According to PBE, cubic Mn$_{8}$CN [#225] (remark: doubtful) has a net moment of 0.1 μB/atom. According to PBE+D3, perovskite potassium magnesium hydride (+0.75% biaxial strain in the (001) plane) has a calculated smallest direct gap of 4.429 eV.